{"compound": "cubic Pt3Rh", "space_group": "Pm-3m", "method": "r²SCAN", "remark": "without LO-TO splitting", "top optical phonon [cm⁻¹]": 204}
{"compound": "trigonal HfSeTe", "space_group": "P3m1", "system": "ε_biax = +3% in the (0001) plane", "method": "r2SCAN+rVV10", "theoretical smallest direct gap [eV]": 1.099}
{"compound": "triclinic ordered Mg0.5Cd0.5SnPAs", "space_group": "P1", "system": "ε = +3% along [100], all other strain components zero", "method": "HSE", "theoretical smallest direct gap [eV]": 1.023, "energy relative to the unstrained cell [meV/atom]": 6.190, "uniaxial stress, positive in tension [GPa]": 2.464}
{"compound": "orthorhombic Pt5Tl", "space_group": "Cmmm", "method": "GGA-PBEsol", "density of states within about 0.2 eV of the Fermi level [states/eV per atom]": 0.978}
{"compound": "tetragonal Ge3C", "space_group": "P-4m2", "method": "r²SCAN", "remark": "metallic, and in good metals electrons carry most of the heat; the lattice part leaves out scattering by electrons, so may be too high", "mean lattice thermal conductivity at 300 K [W/(m K)]": 40.23, "lattice thermal conductivity across the c axis at 300 K [W/(m K)]": 41.29, "lattice thermal conductivity along the c axis at 300 K [W/(m K)]": 38.11, "mean lattice thermal conductivity at 300 K with a single isotope of each element [W/(m K)]": 48.13}
{"compound": "orthorhombic VNb2TaC4", "space_group": "Pmm2", "system": "fixed TiNb2TaC4 cell", "method": "GGA-PBEsol", "mean distance to the nearest neighbour [Å]": 2.178, "mean distance from the V site to its 6 nearest neighbours [Å]": 2.177}
{"compound": "orthorhombic FrCs3I4", "space_group": "Cmmm", "method": "r²SCAN", "volume [Å³ per atom]": 59.9}
{"compound": "tetragonal Rh8CuAu", "space_group": "P4/m", "method": "GGA-PBEsol", "energy of formation [eV per atom]": 0.08}
{"compound": "orthorhombic SnHgSe2", "space_group": "Pmmn", "method": "optPBE-vdW", "remark": "doubtful", "extinction coefficient at 589 nm": 3.187}
{"compound": "rhombohedral ordered Na0.5K0.5H", "space_group": "R3m", "method": "AFQMC", "cohesive energy [eV/atom]": 1.871}
{"compound": "cubic Au2Sb", "space_group": "Fm-3m", "method": "AM05", "volume [Å³ per atom]": 22.8}
{"compound": "tetragonal Sr2CuInO3S", "space_group": "P4/nmm", "system": "+1.6% biaxial (001) strain at constant perpendicular cell length", "method": "HSE", "remark": "without LO-TO splitting", "top optical phonon [cm⁻¹]": 611}
{"compound": "tetragonal Al6P5As", "space_group": "P-4m2", "method": "HSE", "theoretical band gap [eV]": 2.15}
{"compound": "orthorhombic V6NbMo", "space_group": "Amm2", "method": "GGA-PBEsol", "resistivity at 300 K [μΩ cm]": 32.5}
{"compound": "rhombohedral ordered In0.2Ga0.8P0.4As0.6", "space_group": "R3m", "method": "GGA-PBEsol", "bulk modulus [GPa]": 71}
{"compound": "trigonal Cs2ThBr6", "space_group": "P-3m1", "method": "GGA-PBEsol", "mean electronic relative permittivity": 3.341, "long-wavelength refractive index (mean over directions)": 1.828}